Cl2 Cs6 S1 (Pnnm) was studied in r²SCAN+rVV10, where its calculated Eg equals 0.00 eV.

Ba1 Eu2 O5 Zn1 (Pnma) was studied in DFT-HSE06, where its calculated Eg equals 2.96 eV.

Within DFT-r2SCAN, Au1 Ga5 Sr2 (Cmcm) is found to have a calculated Eg of 0.00 eV.

Within DFT-HSE06, F8 Rb3 Zn2 (R-3m) is found to have a calculated Eg of 0.00 eV.

Within DFT-HSE06, NiTiAsO6 (P-31c) is found to have a calculated Eg of 0.75 eV.

Cd1 Fr1 Na1 S2 (I-4m2) was studied in DFT-HSE06, where its calculated Eg equals 2.57 eV.

Within DFT-HSE06, EuCmO4 (R-3m) is found to have a calculated Eg of 0.00 eV.

KCuPaSe3 (Cmcm) was studied in DFT-HSE06, where its calculated Eg equals 2.07 eV.

CrCoIr6 (P4/mmm) was studied in DFT-r2SCAN, where its calculated Eg equals 0.00 eV.

Tutton salt Tl2Mn(SO4)2·6H2O was studied in r²SCAN+U+rVV10, where its calculated Eg equals 3.80 eV.

K3 Li1 Np2 O6 (C2/m) was studied in DFT-HSE06, where its calculated Eg equals 3.33 eV.

Within DFT-HSE06, Cl3 O12 Y1 (P63/m) is found to have a calculated Eg of 7.34 eV.

I4 Pb1 Sr1 (P2/m) was studied in DFT-HSE06, where its calculated Eg equals 3.57 eV.

Within DFT-HSE06, HfIrPdGa (F-43m) is found to have a calculated Eg of 0.00 eV.

Ag2 Al1 Sr1 (Pnma) was studied in DFT-r2SCAN, where its calculated Eg equals 0.00 eV.

Ca8 In1 Pd2 (C2/m) was studied in DFT-r2SCAN, where its calculated Eg equals 0.00 eV.

NiSb3(PO4)6 (R3) was studied in r²SCAN+U, where its calculated Eg equals 1.05 eV.

Within DFT-HSE06, Br4 H2 Tm1 Y1 (P-6m2) (remark: 4f levels left out) is found to have a calculated Eg of 4.56 eV.

Within DFT-HSE06, Ba1 F6 Li1 V1 (C2) is found to have a calculated Eg of 3.73 eV.

Within DFT-HSE06, C6 F2 N10 O10 (P21/c) is found to have a calculated Eg of 3.91 eV.

Co2 Mn1 Na2 O6 (C2/m) was studied in DFT-HSE06, where its calculated Eg equals 3.64 eV.

Within r²SCAN+rVV10, Ba2 Bi2 Pd1 (C2/m) is found to have a calculated Eg of 0.00 eV.

Ge1 Sb2 Sr2 (P21/c) was studied in DFT-HSE06, where its calculated Eg equals 0.68 eV.

Cs1 Hg1 Pu1 S3 (Cmcm) was studied in r²SCAN+rVV10, where its calculated Eg equals 0.63 eV.